Calculated properties

We ran r2SCAN meta-GGA on Ca2Pt3Zn (space group R-3m) and found that its plasma frequency is 4.04 eV, its rms Fermi velocity is 6.38 ×10⁵ m/s, its resistivity times mean free path is 20.1 ×10⁻¹⁶ Ω m², its lowest plasma frequency is 3.67 eV, its highest plasma frequency is 4.70 eV and its resistivity times mean free path along best axis is 16.3 ×10⁻¹⁶ Ω m².

When Y3Cu2Au (space group P4/mmm) is calculated with r2SCAN meta-GGA, the plasma frequency is 4.96 eV, the rms Fermi velocity is 6.13 ×10⁵ m/s, the resistivity times mean free path is 12.5 ×10⁻¹⁶ Ω m², the lowest plasma frequency is 4.62 eV, the highest plasma frequency is 5.13 eV and the resistivity times mean free path along best axis is 11.5 ×10⁻¹⁶ Ω m².

When ScNiZn2 (space group Cmcm) is calculated with r2SCAN meta-GGA, the plasma frequency is 4.50 eV, the rms Fermi velocity is 4.70 ×10⁵ m/s, the resistivity times mean free path is 12.2 ×10⁻¹⁶ Ω m², the lowest plasma frequency is 3.08 eV, the highest plasma frequency is 5.07 eV and the resistivity times mean free path along best axis is 9.28 ×10⁻¹⁶ Ω m².

When TiNbGeC (space group P-6m2) is calculated with r2SCAN meta-GGA, the plasma frequency is 4.80 eV, the rms Fermi velocity is 4.35 ×10⁵ m/s, the resistivity times mean free path is 11.0 ×10⁻¹⁶ Ω m², the lowest plasma frequency is 3.55 eV, the highest plasma frequency is 5.32 eV and the resistivity times mean free path along best axis is 9.05 ×10⁻¹⁶ Ω m².